DFT results

HSE06 hybrid DFT predicts that substitutional Zn on the Si site (Zn_Si) (next to 1 Ir, 1 Si and 7 Y) in Y2IrSi2 in C2/m (1 in 12) (remark: doubtful: the average over energy may be far from the value at the Fermi level itself, and can even change the other way) has a density of states within about 0.4 eV of the Fermi energy of 0.438 states/eV per atom.
r²SCAN+SOC gives Sc3ZrGa12 in P4/mmm a density of states within about 0.4 eV of the Fermi energy of 0.341 states/eV per atom.
r²SCAN+SOC gives V2Rh9Al in P4/mmm a density of states within about 0.4 eV of the Fermi energy of 0.760 states/eV per atom.
HSE12 predicts that a neutral Ru-site vacancy (V_Ru) in RuIr6Ga in P4/mmm (32-atom cell) has a density of states within about 0.4 eV of the Fermi energy of 0.559 states/eV per atom.
WC predicts that substitutional Au on the Pd site (Au_Pd) (next to 4 Ag, 2 La and 6 Pd) in LaPd5Ag2 in C2/m (1 in 20) has a density of states within about 0.4 eV of the Fermi energy of 0.278 states/eV per atom.
DFT-LDA predicts that WPt9In2 in P4/mmm has a density of states within about 0.4 eV of the Fermi energy of 0.532 states/eV per atom.
DFT (PBEsol) gives Hf substituting for Nb in NbRuCu in I4mm (1 in 9) a density of states within about 0.4 eV of the Fermi energy of 0.605 states/eV per atom.
DFT (PBEsol) gives substitutional Ge on the O site (Ge_O) in tetragonal rutile vanadium(IV) oxide (1 in 16) (remark: doubtful: the cell isn't fully relaxed) a density of states within about 0.4 eV of the Fermi energy of 0.455 states/eV per atom, a spin polarisation near the Fermi level of 72.87 %, a cell spin magnetic moment of 12 μB and a maximum spin magnetic moment on a single atom of 1.353 μB.
HSE06 hybrid DFT gives neutral antisite Ge on the As sublattice (Ge_As) in SrRh6GeAs3 in P-6m2 (33-atom cell) a density of states within about 0.4 eV of the Fermi energy of 0.338 states/eV per atom.
r2SCAN meta-GGA predicts that a neutral Ge-site vacancy (V_Ge) (5-fold site) in La2AgCu4Ge3 in P-4m2 (30-atom cell) has a density of states within about 0.4 eV of the Fermi energy of 0.394 states/eV per atom.
r²SCAN+rVV10 predicts that substitutional Co on the Al site (Co_Al) in Nb4AlC3 in P63/mmc (16.7% Co) has a density of states within about 0.4 eV of the Fermi energy of 0.290 states/eV per atom, a spin polarisation near the Fermi level of -16.21 %, a cell spin magnetic moment of 2.068 μB and a maximum spin magnetic moment on a single atom of 2.070 μB.
GAM gives ZrSnPtSe3Te3 in Cm a density of states within about 0.4 eV of the Fermi energy of 0.297 states/eV per atom.
MS-PBEl gives substitutional Be on the Al site (Be_Al) in B2 ruthenium monoaluminide (12.5% Be) (remark: doubtful) a density of states within about 0.4 eV of the Fermi energy of 0.818 states/eV per atom.
BEEF-vdW predicts that neutral O in an interstitial position (O_i) in Ti2FeIr in Fm-3m (32-atom cell) has a density of states within about 0.4 eV of the Fermi energy of 0.678 states/eV per atom, a spin polarisation near the Fermi level of 33.88 %, a cell spin magnetic moment of 6.619 μB and a maximum spin magnetic moment on a single atom of 1.434 μB.
r²SCAN+SOC predicts that Mg substituting for Zn (10-fold site) in LaNi4Zn8 in C2/m (1 in 16) has a density of states within about 0.4 eV of the Fermi energy of 0.540 states/eV per atom.
r²SCAN+SOC predicts that a neutral N-site vacancy (V_N) (site 6 of 6) in Zr4TiNbN6 in P3m1 (48-atom cell) has a density of states within about 0.4 eV of the Fermi energy of 0.365 states/eV per atom.